Simulation summary

Formula, Symmetry, Case, Functional, Remark, Result, expt.
ordered Ge₀.₅Si₀.₅O₂, P2₁, -, HSEsol, -, theoretical E_g (direct) 6.446 eV, -
lithium lead niobium oxide (Li₂PbNb₂O₇), I4/mmm, -, GGA-PBEsol, -, theoretical E_g (direct) 2.173 eV, -
inverse Heusler Mn₂CoAl, -, -, GGA-PBE, doubtful, ΔH_f -0.29 eV atom⁻¹, -
scandium aluminum indium nitride (Sc₂AlIn₃N₆), C2/m, +1.12% [100]/[010] shear strain, PET-OMAD-S (machine-learned potential), -, E_strain 0.551 meV per atom; shearing stress 1.376 GPa, -
As1 Li2 Nb1 O6, R3, uniaxial strain ∥ [0001]: +1.5%, PET-OMat-S+D3(BJ) (machine-learned potential), -, average volume per atom 10.4 Å3/atom, -
tetragonal zinc fluoride, -, "ε = +1.6% along [100], all other strain components zero", GGA-PBEsol, without LO-TO splitting, highest phonon wavenumber at q = 0 (without LO–TO splitting) 493 cm-1, "unstrained ZnF2 (rutile, P42/mnm): highest zone-centre phonon = 522 cm⁻¹ (single crystal, B2g, Raman)"
As₂S₃ (arsenic trisulfide), -, "free-standing 2D crystal, constrained to the As₂Se₃ lattice", TPSS, -, theoretical E_g (direct) 0.866 eV, -
C3 Ge1 Si3 Sn1, P3m1, "biaxial ε_∥ = +1.5%, (0001) plane", GFN1-xTB (tight binding), -, average volume per atom 14.6 Å3/atom, -
barium calcium hafnium oxide (BaCaHf₂O₆), Fm3̄m, -, PBEsol+U, -, softest optical mode frequency at q = 0 (negative if unstable) -188.2 cm-1, -
magnesium cadmium zinc sulfide (MgCd₂ZnS₄), Pm, "biaxial ε_∥ = -1.2%, (001) plane", HSE06@PBE, -, theoretical E_g (direct) 2.772 eV, -
Ni-Cu-Al compound NiCu₆Al, R3̄m, -, EAM (force field), -, softest optical mode frequency at q = 0 (negative if unstable) 86.35 cm-1, -
Al-Ni-Ag compound Al₂NiAg, R3m, -, EAM (force field), doubtful: it relaxed to a cell whose proportions differ from the given one's by over 8%, average volume per atom 15.5 Å3/atom, -
CdI₂ (cadmium iodide), -, "free-standing 2D crystal, both in-plane lattice constants changed by +1.5%", GGA-PBEsol, without LO-TO splitting, highest phonon wavenumber at q = 0 (without LO–TO splitting) 142 cm-1, -
HfZrN2, C2/m, -, GGA-PBEsol, -, smallest first-neighbour distance of zirconium 2.267 Å; maximum first-shell Zr–neighbour separation r_max 2.287 Å, -
MoO₃ (molybdenum trioxide), -, "free-standing 2D crystal, both in-plane lattice constants changed by +0.5%", GGA-PBE, -, VBM depth below vacuum 8.52 eV, -
vanadium manganese gallium nitride (V₃Mn₃Ga₂N₂), P4̄m2, "biaxial ε_∥ = -0.5%, (110) plane", GGA-PBE, -, lattice constant a 3.876 Å; unit-cell parameter c 7.688 Å; density ρ 6.974 g/cm^3; mean nearest-neighbour (NN) spacing 2.077 Å; smallest first-neighbour distance of gallium 2.664 Å; maximum first-shell Ga–neighbour separation r_max 2.797 Å, -
NaBi2, Fd-3m, -, PET-OMAD-S (machine-learned potential), -, polycrystalline P-wave velocity 2.467 km s⁻¹; transverse sound velocity v_t of the polycrystalline aggregate 1.050 km s⁻¹; θ_D from the mean sound velocity 110.0 K, -
Ag4 Bi1 Sb1 Sr1, R3m, -, SevenNet-0 (machine-learned potential), -, softest optical mode frequency at q = 0 (negative if unstable) 33.84 cm-1, -
lanthanum yttrium oxide (La₄Y₂O₉), R3, -, GGA-PBE, -, theoretical electronic band gap 4.03 eV, -
titanium tungsten oxide (TiWO₄), Cmmm, -, GGA-PBE, -, density ρ 7.412 g/cm^3; mean nearest-neighbour (NN) spacing 1.989 Å; lattice constant a 6.676 Å; b 6.918 Å; unit-cell parameter c 2.869 Å; average nearest-neighbor distance at the 6-coordinate Ti site 1.996 Å, -
ordered ZrS₁.₅Se₀.₅, -, "free-standing 2D crystal, constrained to the Sn₂S₃Se lattice", GGA-PBEsol, -, electron affinity 5.32 eV, -
ZrSi5N8, Pm, -, vdW-DF-C09, -, theoretical E_g (direct) 2.678 eV, -
aluminum gallium phosphide (Al₂GaP₃), Imm2, -, HSE06@PBE, -, theoretical E_g (direct) 2.627 eV, -
ZnSiS3, -, sheet, rev-vdW-DF2, -, D(E) averaged from about 0.2 eV below to about 0.2 eV above E_F 0.226 states/eV per atom, -